crystal & symmetry & measured & theory & result \\
\hline
Si2Te3 & R-3m & Si2Te3 (hexagonal, P-31c): density = 4.5 g/cm³ & vdW-DF-cx & calculated density 5.71 g/cm³; ΔE vs. competing phases 42 meV per atom; density of states at the Fermi level 0.48 per eV per atom \\
GaCsTe$_{2}$ & C2/c, monoclinic & - & vdW-DF-cx & calculated density 4.91 g/cm³; ΔE vs. competing phases -56 meV per atom \\
Y2GaAl5 & Amm2 & - & DFT-r2SCAN & calculated density 4.07 g/cm³; ΔE vs. competing phases 8 meV per atom; E$_{coh}$ 4.12 eV per atom; density of states at the Fermi level 0.31 per eV per atom \\
mercuric chloride & P4$_{2}$/mnm, tetragonal & HgCl2 (Pnma): cohesive energy = 1.84 eV per atom (heats of formation); HgCl2 (orthorhombic, Pnma): density = 5.6 g/cm³ (298 K) & DFT-r2SCAN & calculated density 5.21 g/cm³; ΔE vs. competing phases 8 meV per atom; E$_{coh}$ 1.81 eV per atom \\
WAlO$_{4}$ & C2/m, monoclinic & density = 7.69 g/cm³ (single crystal) & r2SCAN+U & calculated density 7.67 g/cm³; ΔE vs. competing phases -18 meV per atom \\
delta-Al$_{3}$FeSi$_{2}$ & Pbcn, orthorhombic & - & DFT-r2SCAN & calculated density 3.76 g/cm³; ΔE vs. competing phases 16 meV per atom; E$_{coh}$ 4.28 eV per atom; density of states at the Fermi level 0.29 per eV per atom \\
calcium disilicide & I4$_{1}$/amd, tetragonal & density = 2.58 g/cm³ (α-ThSi2 type, high-pressure high-temperature synthesised form, X-ray diffraction) & DFT-r2SCAN & calculated density 2.61 g/cm³; ΔE vs. competing phases 24 meV per atom; E$_{coh}$ 4.21 eV per atom; density of states at the Fermi level 0.25 per eV per atom \\
CdHgMg$_{2}$Se$_{4}$ & I$\bar{4}$2m, tetragonal & - & r2SCAN+rVV10 & calculated density 5.16 g/cm³; ΔE vs. competing phases 23 meV per atom; E$_{coh}$ 3.01 eV per atom \\
bismuth pyrotitanate & I$\bar{4}$2d, tetragonal & - & r2SCAN+rVV10 & calculated density 7.43 g/cm³; ΔE vs. competing phases 27 meV per atom; E$_{coh}$ 5.64 eV per atom \\
PtGaS & P21/c & - & DFT-HSE06 & calculated density 9.51 g/cm³; ΔE vs. competing phases 188 meV per atom \\
RuFe$_{2}$Te$_{3}$Se$_{3}$ & Pmn2$_{1}$, orthorhombic & - & r2SCAN+rVV10 & calculated density 7.96 g/cm³; ΔE vs. competing phases 76 meV per atom; E$_{coh}$ 3.84 eV per atom \\
Al$_{5}$CoY & P4/mmm, tetragonal & - & DFT-r2SCAN & calculated density 3.94 g/cm³; ΔE vs. competing phases 13 meV per atom; E$_{coh}$ 4.28 eV per atom; density of states at the Fermi level 0.26 per eV per atom \\
CaTaN2 & Fd-3m & - & DFT-r2SCAN & calculated density 8.60 g/cm³; ΔE vs. competing phases 37 meV per atom; density of states at the Fermi level 0.22 per eV per atom \\
Na4SnGeBr2Cl6 & P1 & - & r2SCAN+rVV10 & calculated density 3.01 g/cm³; ΔE vs. competing phases 51 meV per atom; E$_{coh}$ 3.20 eV per atom \\
Ga$_{2}$FeN$_{3}$ & I$\bar{4}$m2, tetragonal & - & DFT-r2SCAN & calculated density 5.79 g/cm³; ΔE vs. competing phases 44 meV per atom; E$_{coh}$ 4.56 eV per atom \\
purple gold (AuAl$_{2}$) & - & density = 7.71 g/cm³ (fcc, X-ray density from lattice constant) & DFT-r2SCAN & calculated density 7.68 g/cm³; ΔE vs. competing phases -183 meV per atom; E$_{coh}$ 4.02 eV per atom; density of states at the Fermi level 0.29 per eV per atom \\
GeSb2 & P-3m1 & - & r2SCAN+rVV10 & calculated density 6.63 g/cm³; ΔE vs. competing phases 126 meV per atom; E$_{coh}$ 3.09 eV per atom; density of states at the Fermi level 0.45 per eV per atom \\
ZnCdMg$_{2}$Se$_{4}$ & I$\bar{4}$2m, tetragonal & - & r2SCAN+rVV10 & calculated density 4.39 g/cm³; ΔE vs. competing phases 20 meV per atom; E$_{coh}$ 3.29 eV per atom \\
ReTi$_{2}$Si$_{6}$ & C222, orthorhombic & - & DFT-r2SCAN & calculated density 6.18 g/cm³; ΔE vs. competing phases 27 meV per atom; E$_{coh}$ 5.46 eV per atom; density of states at the Fermi level 0.32 per eV per atom \\
RhBiS & P2$_{1}$3, cubic & density = 9.88 g/cm³ (pyrite-type derivative, 298 K, X-ray density) & r2SCAN+rVV10 & calculated density 9.79 g/cm³; ΔE vs. competing phases -76 meV per atom; E$_{coh}$ 4.34 eV per atom \\
Ru$_{2}$Si & Pnma, orthorhombic & density = 9.75 g/cm³ (orthorhombic) & DFT-r2SCAN & calculated density 9.81 g/cm³; ΔE vs. competing phases 39 meV per atom; E$_{coh}$ 6.15 eV per atom; density of states at the Fermi level 0.73 per eV per atom \\
KBi3 & Pm-3m & - & r2SCAN+rVV10 & calculated density 8.82 g/cm³; ΔE vs. competing phases 118 meV per atom; E$_{coh}$ 2.29 eV per atom; density of states at the Fermi level 0.64 per eV per atom \\
BaZn(BO3)F & P-6 & - & DFT-r2SCAN & calculated density 4.89 g/cm³; ΔE vs. competing phases 8 meV per atom; E$_{coh}$ 5.54 eV per atom \\
ZrB2 & I41/amd & ZrB2 (P6/mmm): density = 6.1 g/cm³ (theoretical density), cohesive energy = 484.15 kcal/mol (derived from formation enthalpy at 298 K) & DFT-r2SCAN & calculated density 6.08 g/cm³; ΔE vs. competing phases 61 meV per atom; E$_{coh}$ 7.03 eV per atom; density of states at the Fermi level 0.03 per eV per atom \\